First-principles data

At the DFT (r2SCAN) level, substitutional Pt on the Ti site at the C49-TiSi2(010)/Si0.5Ge0.5(001) interface (0.81 x 10^14 cm^-2) (remark: another sort of site lies lower; the Fermi level reaches a band edge; an idealized interface; this method failed its lab check) shows a change in the conduction-band Schottky barrier with dopant segregation (doped − undoped) of 0.10 eV.
At the DFT (r2SCAN) level, Co in place of Ti at the interface of C54-TiSi2(311) on Si(111) (1.3×10¹⁴ per cm²) (remark: another sort of site lies lower; an idealized interface; this method failed its lab check) shows a change in the conduction-band Schottky barrier with dopant segregation (doped − undoped) of 0.05 eV.
According to DFT (r2SCAN), substitutional Si on the Ga site at the Pt(001)/GaN(0001) interface (0.71 x 10^14 cm^-2) (remark: a nearly equal site gives another shift; an idealized interface; this method failed its lab check on Si and Ge) has a change in the conduction-band Schottky barrier with dopant segregation (doped − undoped) of -0.35 eV.
At the hybrid DFT (HSE06) level, substitutional W on the Ti site at the TiN(001)/Si(001) interface (1.35 x 10^14 cm^-2) (remark: a coarse k-mesh; this method puts another site lower; an idealized interface; the same calculation in r2SCAN failed its lab check) shows a change in the conduction-band Schottky barrier with dopant segregation (doped − undoped) of -0.03 eV.